Calculated properties

compound  space group  method  highest phonon frequency [cm-1]  mean phonon frequency [cm-1]  Debye temperature of the mean phonon frequency [K]  widest phonon gap [cm-1]  zero point energy [meV/atom]  isochoric specific heat at 298 K [J/(g K)]
cesium thorium fluoride Cs₂ThF₆  Immm, no. 71  r²SCAN  478  188  360  13  34.9  0.336